Calculated properties

crystal & space group & case & method & remark & result \\
\hline
intermetallic Rh$_{2}$PdZn$_{3}$ & P4/mmm & - & GGA-PBEsol & - & density of states within about 0.2 eV of the Fermi level 0.419 states/eV per atom; shear modulus (Hill average) 77.61 GPa; Young's modulus (Hill average) 204.8 GPa; elastic constant C11 250.2 GPa; elastic constant C12 160.0 GPa; elastic constant C13 156.1 GPa \\
In$_{2}$GaSe$_{3}$ (indium gallium selenide) & C2/m & - & r²SCAN+rVV10 & - & mean electron effective mass 0.20 electron masses \\
CaAgZnSi$_{2}$ (calcium silver zinc silicide) & I$\bar{4}$m2 & -1.5% biaxial strain parallel to (001) & r²SCAN & - & lattice constant a 4.127 Å; lattice constant c 10.58 Å; density 4.965 g/cm³; mean distance to the nearest neighbour 2.571 Å; shortest distance from Ca to its first shell of neighbours 3.139 Å; longest distance from Ca to its first shell of neighbours 3.355 Å \\
TiRu2Ge & Fm-3m & - & GGA-PBEsol & - & computed band gap 0.0 eV \\
CsZnAs (cesium zinc arsenide) & P6$_{3}$/mmc & - & r²SCAN & - & hole mass (harmonic mean over directions) 0.130 m_e \\
BaPtSO6 & P312 & - & GGA-PBEsol & without LO-TO splitting & highest zone-center phonon frequency 730 cm⁻¹ \\
intermetallic MoCo & Pmma & - & r²SCAN & - & density of states within about 0.4 eV of the Fermi level 0.920 states/eV per atom \\
intermetallic CuFePtNi$_{3}$ & P4mm & - & BEEF-vdW & - & density of states within about 0.4 eV of the Fermi level 1.065 states/eV per atom; spin polarisation near the Fermi level -46.14 %; largest spin moment on one atom 2.703 μB \\
Pb$_{3}$MgGeTe$_{5}$ & R3m & keeping the Pb$_{3}$MgSnTe$_{5}$ lattice & HSE & - & computed smallest direct gap 1.130 eV \\
Cs$_{4}$ZnP$_{2}$ (cesium zinc phosphide) & R$\bar{3}$m & - & LDA & - & formation energy -0.4 eV per atom \\
BaAu$_{2}$SiTe$_{4}$ & I222 & - & GGA-PBEsol & - & computed band gap 0.0 eV \\
InAl$_{3}$As$_{2}$SbP & Pm & - & GGA-PBEsol & - & longitudinal speed of sound in a polycrystal 5.123 km/s; transverse speed of sound in a polycrystal 2.841 km/s; elastic Debye temperature 322.5 K \\